Computed values

formula, space group, case, functional, result
Pt₄W, I4/m, -, EAM (force field), volume 15.7 Å³ per atom
RhCoCr₄, F4̄3m, -, SevenNet-l3i5 (machine-learned potential), longitudinal speed of sound in a polycrystal 6.097 km/s; transverse speed of sound in a polycrystal 3.065 km/s; elastic Debye temperature 442.2 K
Sr2RhPt3Si4, P-4m2, -, HSE, density of states within about 0.2 eV of the Fermi level 0.330 states/eV per atom; shear modulus (Hill average) 64.90 GPa; Young's modulus (Hill average) 166.8 GPa; elastic constant C11 205.0 GPa; elastic constant C12 79.75 GPa; elastic constant C13 101.0 GPa
FeSbO₄, I4₁md, +1.2% biaxial strain in the (001) plane, HSE03, theoretical band gap 2.60 eV